Calculations on a slab model of the orthorhombic Pca21 Hf0.5Zr0.5O2 (001) surface (free-standing, 6 cation layers) (polar axis c, Hf and Zr in alternate planes, at +3% biaxial strain, with 1 × (OH⁻ added on the positive face and H⁺ added on the negative face) per 28 Å² cell) with HSE06 on r2SCAN+rVV10 geometries (remark: not checked against measurements; includes the effect of the field from its faces' net charge) yield an excess energy per surface area (mean of both faces, relative to the equally strained crystal and free H2O at 0 K) of 1.173 J/m² and an energy relative to the bulk monoclinic (P21/c) phase without strain and free H2O at 0 K of 488.3 meV per cation.
Calculations on an unsupported (-101) nanosheet comprising 4 cationic layers of m-HfO2 (P21/c) (zero adsorbate coverage) with HSE06 on r2SCAN+rVV10 geometries (remark: not checked against measurements; the film left that phase as it relaxed, and what it became depends on the search) yield an excess energy per surface area (mean of both faces, relative to the crystal) of 1.405 J/m², an energy relative to the bulk monoclinic (P21/c) phase of 760.2 meV per cation and a magnitude of the difference between its faces' vacuum levels of 0.01 eV.